Na3Ca3P2Sb (space group P-62m) was studied in DFT-PBEsol (remark: doubtful), where its static relative permittivity equals 26.4.

Ba2TeH2 (space group P-3m1, #164) (at 8 GPa) was studied in DFT-r2SCAN, where its static relative permittivity equals 8.9.

Within DFT-r2SCAN, ordered Cs0.5K0.5HS (space group Pm, #6) (+2% biaxial strain in the (100) plane, other dimensions held) is found to have a static relative permittivity of 10.7.

CuPN2 (space group I-42d, #122) (-3.6% uniaxial strain along [001], other dimensions held) was studied in DFT-PBEsol, where its static relative permittivity equals 10.7.

RhAsSe (space group P2_13, #198) (+1.5% biaxial strain in the (111) plane, other dimensions held) was studied in DFT-r2SCAN, where its static relative permittivity equals 23.2.

InSeS (space group P2_1/c, #14) was studied in DFT-r2SCAN, where its static relative permittivity equals 12.0.

Within DFT-PBEsol, Ag4Zn2Si2Se3S5 (space group P1) (+4.5% uniaxial strain along [100]) (remark: doubtful) is found to have a static relative permittivity of 10.3.

LuLa3S4F4 (space group Imm2, #44) was studied in DFT-PBEsol, where its static relative permittivity equals 23.2.